Simulation summary

Task: estimate the r²SCAN-D4//ωB97X-D3(BJ) result for the reaction TiOBr(g) + e⁻ → TiO⁺(g) + Br(g) + 2e⁻ (remark: not checked against measurements).
Answer: thermodynamic threshold (T = 0 K) 10.98 eV

Q: What does PBE0-D3(BJ)//ωB97X-D3(BJ) give for the gas-phase dissociative ionization e⁻ + SiMe(NEt2) → SiMe + NEt2⁺ (rearranged) + 2 e⁻ (remark: not checked against measurements)?
A: The thermodynamic threshold (T = 0 K) is 8.98 eV.